PET-OMat-S (machine-learned potential) gives silicon substituting for aluminum in AlB2P3 in Cmc21, #36 (on 1 of 12 sublattice sites) a substitution energy E_sub of 0.81 eV.

MACE-MPA-0 (machine-learned potential) gives iron substituting for platinum in PtZnSn2 in P-3m1, #164 (on 1 of 9 sublattice sites) a substitution energy E_sub of 1.64 eV.

TPSS gives arsenic substituting for sulfur (site 2 of 2) in Cd3SSe2 in R3, #146 (on 1 of 4 sublattice sites) (remark: doubtful: it includes the strain energy of another functional's geometry) a substitution energy E_sub of 2.18 eV.

DFT (r2SCAN) gives titanium substituting for niobium in ordered ZrTa0.5Nb0.5N2 in Pmm2, #25 (on 1 of 4 sublattice sites) a substitution energy E_sub of -0.87 eV.

SevenNet-l3i5 (machine-learned potential) predicts that yttrium substituting for calcium (4-fold site) in orthorhombic dicalcium stannide (on 1 of 16 sublattice sites) has a substitution energy E_sub of 0.11 eV.

DFT (PBEsol) predicts that N substituting for O (1-fold site) in Zn4SnSiO8 in F-43m (1 in 32) has a substitution energy E_sub of 4.47 eV.

rev-vdW-DF2 gives antimony substituting for tellurium in InBTeF4 in F-43m, #216 (on 1 of 4 sublattice sites) (remark: doubtful: it includes the strain energy of another functional's geometry) a substitution energy E_sub of 0.64 eV.

LAK gives aluminum substituting for silicon (site 1 of 2) in TiSiC2 in P3m1, #156 (on 1 of 8 sublattice sites) (remark: doubtful: it includes the strain energy of another functional's geometry) a substitution energy E_sub of 1.44 eV.

DFT (PBE) predicts that sulfur substituting for phosphorus in ordered AlP0.2As0.8 in R3m, #160 (on 1 of 4 sublattice sites) has a substitution energy E_sub of 0.44 eV.

DFT (r2SCAN) predicts that nitrogen substituting for carbon in Nb2CP in P63/mmc, #194 (on 1 of 8 sublattice sites) has a substitution energy E_sub of -0.49 eV.

DFT (r2SCAN) predicts that lanthanum substituting for barium in BaAu5 in P6/mmm, #191 (on 1 of 6 sublattice sites) has a substitution energy E_sub of 0.08 eV.

DFT (PBEsol) predicts that lead substituting for scandium in Sc2PCl3 in P4/mmm, #123 (on 1 of 8 sublattice sites) has a substitution energy E_sub of 4.35 eV.

DFT (r2SCAN) gives Hg substituting for Ga in InCuGa2O4 in P-6m2 (1 in 8) (remark: doubtful: it includes the strain energy of another functional's geometry) a substitution energy E_sub of 6.11 eV.

DFT (LDA) gives nitrogen substituting for carbon (site 1 of 2) in PbC2O4 (lead(II) oxalate) in P-1, #2 (on 1 of 8 sublattice sites) a substitution energy E_sub of 2.34 eV.

PET-OMat-S (machine-learned potential) predicts that In substituting for Mo in NbMoSe4 in P-6m2 (1 in 4) (remark: doubtful: it includes the strain energy of another functional's geometry) has a substitution energy E_sub of 3.34 eV.

DFT (PBE) predicts that Fe substituting for Sc in ScBiO3 in R3c (1 in 6) has a substitution energy E_sub of 6.00 eV.